rSCAN predicts that Zn2SnGeAsSb3 (P1) (remark: doubtful: it includes the strain energy of another functional's geometry) has an energy of mixing from Zn2Sn2AsSb3 and Zn2Ge2AsSb3 in the C2 structure of 5.816 meV/atom.